DFT results

* zirconium(IV) silicate (ZrSiO4) (space group I4_1/amd), oxygen–silicon divacancy (V(O)–V(Si)), charge -3, spin 1/2, about Cs symmetry: PBEsol on HSE06 geometries net spin on all the O atoms 0.29 electrons, net spin on all the Si atoms 0.02 electrons, net spin on all the Zr atoms 0.69 electrons
* zinc monoxide (ZnO), S substitutional on O, charge +1, spin 1/2, about C1 symmetry: HSE06 hybrid DFT (remark: this charge is never the stable one; not fully relaxed; probably depends on the cell's size; sensitive to the k-mesh) net spin on all the O atoms 0.60 electrons, net spin on all the S atoms 0.29 electrons, net spin on all the Zn atoms 0.11 electrons
* monoclinic zirconium oxide, vanadium substitutional on Zr, charge -1, spin 1, about C1 symmetry: r2SCAN on HSE06 geometries net spin on all the O atoms 0.09 electrons, net spin on all the V atoms 1.87 electrons, net spin on all the Zr atoms 0.04 electrons